Computed values

Compound  Symmetry  Case  Functional  Remark  Distance between Ga and its nearest neighbor N in the -2 charge state [angstrom]  Ga off-site displacement, q = -2 [angstrom]
Al7BN8  Cm  Ga on the B site (Ga_{B}), alloy with an ordered atomic arrangement  r2SCAN meta-GGA  this charge state isn't settled  1.93  0.06